Computed values

Formula, Symmetry, System, Method, Bader charge on Pb at the site closest to the fault plane [e], Closest lead–aluminum contact at the position nearest the plane of the fault [Å], Pb off-site displacement (site nearest the fault plane) [Å], Lead Bader net charge away from the fault (bulk-like site) [e], Minimum Pb–Al distance far from the fault plane [Å], Pb off-site displacement (far from the fault plane) [Å]
cubic Al, "Fm-3m, #225", substitutional Pb on the Al site at the (111) intrinsic stacking fault, r2SCAN (VASP), -1.0, 2.925, 0.02, -1.1, 2.924, 0.00